Calculated properties

Compound & Space group & Theory & Remark & Result \\
\hline
Sr3Pt4As4 & Pmmm & r2SCAN & - & shortest Pt–As bond length 2.43 Å; shortest Sr–Pt bond length 3.24 Å; shortest Sr–As bond length 3.25 Å \\
Sr2Rh3PtGa4 & P-4m2 & r2SCAN & - & D(EF) with spin-orbit interaction 0.38 per eV per atom \\
CeBaNa2F8 & I-4m2 & r2SCAN & - & energy offset of the second conduction band from the first 0.00 eV; effective hole mass 5.9 m₀; valence-band density-of-states effective mass 8.4 m₀; effective density of states at the valence band edge at 300 K 6.1e+20 cm⁻³; splitting of the top two valence bands 0.02 eV \\
SnGa5 & Cmmm & r2SCAN & - & ε1 at 633 nm -54; imaginary part of the dielectric constant at a wavelength of 633 nm 29 \\
AuPdCa & Imma & r2SCAN & - & ρλ along the worst axis 22.2 ×10⁻¹⁶ Ω m² \\
Zr4Pt2N & Fd-3m & r2SCAN & - & shear modulus G 77.6 GPa; E-modulus 204 GPa; Poisson's ratio (μ) 0.31; ρ 10.4 g/cm3; bulk modulus −V(∂P/∂V) 183 GPa; Ranganathan–Ostoja-Starzewski anisotropy index 0.26 \\
DyHoGeCl2 & P3m1 & r2SCAN+rVV10 shifted to the HSE06 gap & - & n(0) 3.47; optical dielectric constant 12.0; index of refraction at 589 nm 2.27; long-wavelength birefringence 1.153; birefringence value (Δn) at λ = 589 nm 1.036; threshold energy for direct absorption of 1 per micrometer 0.90 eV \\
CrCeSbO6 & P-31c & HSE06 & - & maximum absolute local magnetic moment on Cr (atomic-sphere integration) 2.44 Bohr magnetons \\
Ba2Li4GeSi & Pmm2 & r2SCAN & - & interband ε2 at 0.5 eV 0.69; interband ε2 at 0.75 eV 2.1; interband ε2 at 1 eV 2.9; interband ε2 at 1.25 eV 6.2; interband ε2 at 1.5 eV 16; interband ε2 at 2 eV 14 \\
La6Ge2BiSe3 & C2/m & r2SCAN+rVV10 & - & free-carrier plasma energy without interband screening 2.64 eV; lowest bare plasma energy over all polarisations 2.54 eV; energy of the lowest plasmon mode 11.72 eV; solar absorptivity of the opaque material 66 %; visible light transmittance of a 10 nm film 47 %; energy width ΔE of the hyperbolic window 0.00 eV \\
Na3Fe(CO3)(PO4) & P21/m & r2SCAN+U & - & conduction-band density-of-states effective mass 1.1 m₀; effective density of states for electrons at T = 300 K 3e+19 cm⁻³; gap to the next-higher conduction band in the same spin channel 0.05 eV; valence-band density-of-states effective mass 37 m₀; effective density of states at the valence band edge at 300 K 5.6e+21 cm⁻³; separation of the two highest valence bands in the VBM spin channel 0.00 eV \\
NaLi3MnN3 & R-3 & r2SCAN & - & manganese 3d density of states at the Fermi energy per eV per manganese atom 1.10; nitrogen 2p density of states at the Fermi energy per eV per nitrogen atom 0.42 \\
In2Sr4Ba & R-3m & r2SCAN & - & ρλ along the worst axis 648 ×10⁻¹⁶ Ω m² \\
NpMnI6 & P-31m & HSE06 & - & calculated smallest direct gap 1.96 eV \\
IrNiRbCl6 & P312 & r2SCAN+U+rVV10 & - & mn* parallel to the (001) plane 33 m₀; electron effective mass along the c axis 17 m₀ \\
MgRh2Sb & Fm-3m & r2SCAN & - & rhodium 4d density of states at the Fermi energy per eV per rhodium atom 0.70; antimony 5s density of states at the Fermi energy per eV per antimony atom 0.12; antimony 5p density of states at the Fermi energy per eV per antimony atom 0.38 \\
Al7Ni4Ca3 & C2/m & r2SCAN & - & free-carrier plasma energy without interband screening 3.68 eV; lowest bare plasma energy over all polarisations 2.30 eV; energy of the lowest plasmon mode 14.30 eV; plasmonic quality factor −ε1/ε2 at 633 nm 0.43; solar absorptivity of the opaque material 34 %; visible light transmittance of a 10 nm film 25 % \\
CsPa2Cl8 & P-1 & r2SCAN+rVV10 & - & magnetic moment per atom 0.27 Bohr magnetons per atom \\
Fe4HfB2 & P42/mnm & r2SCAN & - & reflectivity at 450 nm 51 %; reflectivity at 550 nm 55 %; reflectivity at 633 nm 58 %; reflectivity at 650 nm 59 % \\
SnGa3Co4 & R-3m & r2SCAN & - & mean Bader basin volume V_Bader of Co 12.3 Å³; mean Bader basin volume V_Bader of Ga 11.9 Å³; mean Bader basin volume V_Bader of Sn 15.7 Å³ \\
AlAg3Ca2Ge4 & P-4m2 & r2SCAN & - & calculated energy band gap 0.00 eV \\
NbTiC2 & P4/mmm & r2SCAN & metallic, and in good metals electrons carry most of the heat & κe (Wiedemann–Franz, 300 K) 41 W m-1 K-1; bulk modulus divided by modulus of rigidity 1.35; longitudinal sound velocity 9.51 km s⁻¹; sound velocity vT (shear mode) 5.80 km s⁻¹; mean sound speed 6.41 km s⁻¹; characteristic Debye temperature Θ 865 K; theoretical minimum κL 2.4 W m-1 K-1 \\
Pd4Ca3Ge4 & Immm & r2SCAN & - & avg. Bader charge (Ca) 1.45 e; avg. Bader charge (Pd) -0.78 e; avg. Bader charge (Ge) -0.30 e \\
MnGeTeO6 & P-31c & r2SCAN+U & - & avg. Bader charge (Mn) 1.63 e; avg. Bader charge (Ge) 2.54 e; avg. Bader charge (Te) 3.43 e; avg. Bader charge (O) -1.27 e \\
Zr4SbAsP2 & P-6m2 & r2SCAN & - & mean Bader basin volume V_Bader of Zr 14.4 Å³; mean Bader basin volume V_Bader of Sb 31.2 Å³; mean Bader basin volume V_Bader of As 26.8 Å³; mean Bader basin volume V_Bader of P 23.8 Å³ \\
KCrO2 & P63/mmc & r2SCAN+U & - & mean Bader basin volume V_Bader of K 15.3 Å³; mean Bader basin volume V_Bader of Cr 8.1 Å³; mean Bader basin volume V_Bader of O 12.2 Å³ \\
Cu6Hg3As4S12 & R3 & r2SCAN & - & effective mass of electrons 0.17 m₀ \\
SnInYBr6 & P312 & r2SCAN+rVV10 shifted to the HSE06 gap & - & threshold energy for direct absorption of 1 per micrometer 3.57 eV; calculated absorption threshold measured from the band-gap energy 0.12 eV; threshold energy for direct absorption of 10 per micrometer 3.90 eV; optical absorption coefficient for vertical transitions at a wavelength of 589 nm 0.00 per μm; ideal solar cell efficiency for a 0.5 μm thick absorber with direct absorption only 1.0 % \\
MnBaTl2Cl6 & P21/c & r2SCAN+U+rVV10 & - & zz component of the Mn electric-field-gradient tensor in its principal axis system 0.48 ×10²¹ V/m²; EFG asymmetry (Mn) 0.73; abs(CQ) for Mn 3.82 MHz; highest-frequency Mn NQR line 1.05 MHz \\
UCr2Al20 & Fd-3m & r2SCAN & - & U-site μ_spin magnitude (incl. SOC) 1.93 Bohr magnetons; Cr-site μ_spin magnitude (incl. SOC) 1.84 Bohr magnetons; net spin moment μS from a spin-orbit calculation 5.65 μB per formula unit \\
elpasolite-type AlNaRb2F6 & - & r2SCAN shifted to the HSE06 gap & - & n(0) 1.42; optical dielectric constant 2.03; index of refraction at 589 nm 1.43; Abbe value 120; threshold energy for direct absorption of 1 per micrometer 9.82 eV; calculated absorption threshold measured from the band-gap energy 0.36 eV \\
Mo2HoSbO9 & C2/c & HSE06 & 4f levels left out & calculated energy band gap 4.21 eV \\